DFT results

Calculations on Ni2Fe intermetallic in No. 10 with WC yield a calculated VBM–CBM gap of 0.00 eV.
With PET-MAD-S 1.6 (machine-learned potential), we obtain for Au7Cu intermetallic in No. 65 (remark: doubtful: it relaxed to a cell whose proportions differ from the given one's by over 8%) a formation energy of 0.00 eV per atom.
With HSE, we obtain for Al2CS in No. 122 a calculated VBM–CBM gap of 2.53 eV.
With r2SCAN+rVV10, we obtain for ordered ZrPtSe2.5Te1.5 in No. 6 a volume per atom of 25.2 Å³ per atom.